Calculations on trigonal Cd₃ZnSTe₃ (space group P3m1, no. 156) with PBEsol yield an elastic stiffness constant C33 of 83.15 GPa, an elastic stiffness constant C44 of 13.39 GPa, a Poisson's ratio from the Hill-averaged bulk and shear moduli of 0.344, an aggregate compressional wave velocity V_P of 3.464 km/s, a S-wave velocity of the polycrystalline material of 1.690 km/s and a Debye temperature from elastic constants of 181.8 K.

With HSE06, we obtain for LaRu2GeAs (space group I4mm) an elastic stiffness constant C33 of 184.4 GPa, an elastic stiffness constant C44 of 81.18 GPa, a Poisson's ratio from the Hill-averaged bulk and shear moduli of 0.238, an aggregate compressional wave velocity V_P of 5.319 km/s, a S-wave velocity of the polycrystalline material of 3.120 km/s and a Debye temperature from elastic constants of 389.9 K.

Calculations on tetragonal Sc₃RuAg₂ (space group P4/mmm, no. 123) with HSEsol yield an elastic stiffness constant C33 of 142.3 GPa, an elastic stiffness constant C44 of 45.78 GPa, a Poisson's ratio from the Hill-averaged bulk and shear moduli of 0.308, an aggregate compressional wave velocity V_P of 4.996 km/s, a S-wave velocity of the polycrystalline material of 2.633 km/s and a Debye temperature from elastic constants of 332.7 K.

With PBEsol, we obtain for tetragonal SrTiPt₂In (space group I4̄m2, no. 119) an elastic stiffness constant C33 of 182.7 GPa, an elastic stiffness constant C44 of 20.26 GPa, a Poisson's ratio from the Hill-averaged bulk and shear moduli of 0.405, an aggregate compressional wave velocity V_P of 3.680 km/s, a S-wave velocity of the polycrystalline material of 1.469 km/s and a Debye temperature from elastic constants of 179.1 K.